Compound  Symmetry  Case  Functional  Remark  Result  measured
AlInMgO₄  R3m  at 3 GPa  SevenNet-l3i5 (machine-learned potential)  -  volume 11.3 Å³ per atom  -
AlN₄Sc₃  P4/mmm  -2.4% uniaxial strain along [110]  DFT (PBE)  doubtful: so small a gap may close between the k-points  computed band gap 0.03 eV  -
ClPZn₂  P3m1  -  PBEsol+D3(BJ)  -  energy of formation -0.38 eV per atom  -
hexagonal BN  -  -2.4% uniaxial strain along [1-100]  GW (G0W0@PBE)  -  computed band gap 5.24 eV  unstrained BN (hexagonal, P63/mmc): band gap = 5.8 eV (direct)
cubic O₃SrV  Pm3̄m  +1% biaxial strain in the (111) plane  WC  -  net moment 0.00 μB per atom  -
VHfS2Se2  -  sheet, +1.5% biaxial strain in its plane  DFT (PBE)  doubtful  net moment 0.18 μB per atom  -
NaLiGe2Ta2O10  C2  -  HSE06@PBE  -  computed smallest direct gap 5.311 eV  -
C₂N₃Nb₃Ta₂  Amm2  +3.6% biaxial strain in the (001) plane, other dimensions held  r2SCAN meta-GGA  -  computed band gap 0.00 eV  -
CoLiO₇P₂  P1  -  PBE+U  -  volume 10.6 Å³ per atom  -
Ga₂InLuO₆  R3  -  PBEsol+D3  -  computed band gap 2.42 eV  -
In₄PSb₃  P4̄3m  -  DFT (PBEsol)  -  lowest optical phonon at the zone centre (negative if imaginary) 42.77 cm⁻¹  -
Al₂AsCTl  P4mm  +3% biaxial strain in the (001) plane  revTPSS  -  volume 21.0 Å³ per atom  -
SeSn₃Te₂  C2/m  -0.8% uniaxial strain along [010]  r2SCAN meta-GGA  -  volume 30.5 Å³ per atom  -
Al₂CaSi₂  P3̄m1  -  DFT-LDA  -  density of states within about 0.2 eV of the Fermi level 0.147 states/eV per atom  -
Al₃Ga₅Se₈  P3m1  -  PBE+D3(BJ)  -  lattice constant a 3.756 Å; lattice constant c 32.02 Å; density 4.505 g/cm³; mean distance to the nearest neighbour 2.464 Å  -
S₅TaV  Pm  at 2.5 GPa  DFT (PBE)  -  density of states within about 0.2 eV of the Fermi level 0.430 states/eV per atom  -
AlSb  P4/mmm  on the lattice of GaSb  rVV10  doubtful  mean Fermi velocity 9.586 10⁵ m/s  -
CuNaO  P4/mmm  -  rSCAN  doubtful: it includes the strain energy of another functional's geometry  energy of formation -0.97 eV per atom  -
GeO₆Si₂  C222  +1.6% biaxial strain in the (001) plane, other dimensions held  DFT (PBEsol)  -  energy relative to the unstrained cell 5.338 meV/atom; mean in-plane stress, positive in tension 3.826 GPa  -
CoNi₄Pd₂Pt  P4mm  -  r2SCAN meta-GGA  -  net moment 0.76 μB per atom  -
AlAs₃GaIn  P3m1  -  PW91  -  volume 26.0 Å³ per atom  -
Cd2Hg3Zn3S8  P3m1  -  DFT (PBE)  -  volume 24.1 Å³ per atom  -
BaLa2ZrO6  P21/c  -  DFT (PBEsol)  -  computed band gap 2.34 eV  -
HfTiMo2Si8  Pm  +0.8% biaxial strain in the (100) plane  SevenNet-l3i5 (machine-learned potential)  -  energy relative to the unstrained cell 0.802 meV/atom; mean in-plane stress, positive in tension 1.086 GPa  -
Ag₃Au  R3̄m  -  PET-OMat-S (machine-learned potential)  -  volume 17.8 Å³ per atom  -
C₈Os₆V₇  P6/m  -  DFT (PBE)  -  lattice constant a 9.329 Å; lattice constant c 2.863 Å  -
NbO₄W  Cmmm  at 2 GPa  DFT (PBE)  -  density of states within about 0.2 eV of the Fermi level 0.491 states/eV per atom  -
Al₃La₂O₉Sc  Cmmm  -  DFT (PBE)  -  volume 10.6 Å³ per atom  -
HfO₈Ti₂Zr  C222  +2% biaxial strain in the (100) plane  r2SCAN meta-GGA  -  energy relative to the unstrained cell 6.287 meV/atom; mean in-plane stress, positive in tension 4.101 GPa  -
In₃La  Pm3̄m  -  PET-OMAD-S (machine-learned potential)  -  volume 26.0 Å³ per atom  -
rock-salt ClTl  -  -  DFT (PBE)  -  computed band gap 2.48 eV  ClTl (cubic, Pm-3m): band gap = 3.2 eV
KLiO₂  P6₃/mmc  -  DFT-LDA  doubtful  hole mass (harmonic mean over directions) 2.173 m_e  -